- ZnWN2(11-20) slab in P63/mmc, 5.8 Å film: r²SCAN+SOC (remark: doubtful: it includes the strain energy of another functional's geometry) surface energy σ 2.71 J m-2
- 1T-VSe2 in P-3m1: HSE06+D3(BJ) magnetic moment 0.36 μB/atom